Computed values

r2SCAN meta-GGA run on Y2IrCu3Ge4 [P-4m2, no. 115] finished: elastic stiffness C11 = 162 GPa, elastic stiffness C12 = 85.7 GPa, elastic stiffness C13 = 105 GPa, elastic stiffness C33 = 180 GPa, elastic stiffness C44 = 37.9 GPa, elastic stiffness C66 = 36.7 GPa
r2SCAN meta-GGA run on La5Sn3As [P63/mcm, no. 193] finished: elastic stiffness C11 = 115 GPa, elastic stiffness C12 = 34.7 GPa, elastic stiffness C13 = 32.3 GPa, elastic stiffness C33 = 63.7 GPa, elastic stiffness C44 = 22.7 GPa
r2SCAN meta-GGA run on CaAg2(SeO3)2 [C2/m] (remark: elastically unstable) finished: elastic stiffness C46 = -3.7 GPa
r2SCAN meta-GGA run on Ti2NiRh5 [Pbam, no. 55] finished: elastic stiffness C44 = 169 GPa, elastic stiffness C55 = 170 GPa, elastic stiffness C66 = 84.7 GPa